First-principles data

Task: estimate the r²SCAN+U+rVV10 result for KCrBrCl2 (#123).
Answer: K-site V_zz 0.46 ×10²¹ V/m², asymmetry parameter η of the K EFG tensor 0.00, K quadrupolar coupling magnitude 0.666 MHz, highest NQR transition frequency for K 0.333 MHz, Br-site V_zz 23.2 ×10²¹ V/m² and asymmetry parameter η of the Br EFG tensor 0.00